1. MgO, lithium–nitrogen complex (Li$_\text{Mg}$–N$_\text{O}$), Q = 0, S = 1, pseudo-C2v symmetry: PBEsol on HSE06 geometries net spin on all the Li atoms 0.02 electrons, net spin on all the Mg atoms 0.06 electrons, net spin on all the N atoms 1.36 electrons, net spin on all the O atoms 0.56 electrons
2. low quartz (SiO$_{2}$), magnesium–lithium complex (Mg$_\text{Si}$–Li$_\text{i}$), q = 0, S = 1/2, approximately C1 symmetry: PBEsol on HSE06 geometries net spin on all the Li atoms 0.00 electrons, net spin on all the Mg atoms 0.00 electrons, net spin on all the O atoms 1.01 electrons, net spin on all the Si atoms -0.01 electrons